DFT results

monoclinic Zn2SrF6 (C2/m), +2.4% biaxial strain parallel to (001), zero out-of-plane strain by r²SCAN → static dielectric constant 7.9
triclinic AlInLi2SeS3 (P1), (001)-plane biaxial strain: -1.6% by r²SCAN (remark: without LO-TO splitting) → highest Γ-point phonon frequency 429 cm⁻¹